Calculated properties

When MgHf3N (Pm-3m) is calculated with HSE06 (remark: doubtful: it includes the strain energy of another functional's geometry), the formation energy from the elements is -0.64 eV per atom.